Calculated properties

r2SCAN run on CuMgCa2Ba (space group P4/mmm) finished: DOS at E_F = 0.72 per eV per atom
r2SCAN run on NiCr3 (space group Cmmm) finished: DOS at E_F = 0.68 per eV per atom
r2SCAN run on AlZnY4 (space group P4/mmm) finished: DOS at E_F = 0.57 per eV per atom
r2SCAN run on SnAu4Y (space group P6/mmm) finished: DOS at E_F = 0.40 per eV per atom